First-principles data

Within r²SCAN+rVV10, cubic Ru2TaIn (100) (Fm-3m) is found to have an E_surf of 3.07 J/m2.

The (110) surface of La31YCTe23 (P1) was studied in r²SCAN+rVV10 (remark: perhaps lowered by a distortion), where its E_surf equals 0.90 J/m2.

monoclinic NaGdAg8Cd2Sn4Se8S8 (021) (C2) was studied in r²SCAN+rVV10, where its E_surf equals 0.50 J/m2.

Within r2SCAN meta-GGA, monoclinic La2Tm3Ru2 (111) (C2/c) is found to have an E_surf of 1.01 J/m2.